| Compound | Case | Theory | Remark | ⁷¹Ga NMR quadrupolar coupling parameter C_Q [MHz] |
|---|---|---|---|---|
| InGaZnO4 in the amorphous state | Ga atom (bonded to 4 O; 2.24 Å from the defect) at an O vacancy holding one H (charge +1; as H on metal; the missing O was bonded to 2 Ga and 1 Zn; nearest metals Zn at 2.2 Å, Ga at 2.2 Å, Ga at 2.4 Å, Zn at 2.8 Å and Ga at 3.2 Å) | HSE06 on r²SCAN geometries | such values missed their lab check; a learned potential made the glass | -22.4 |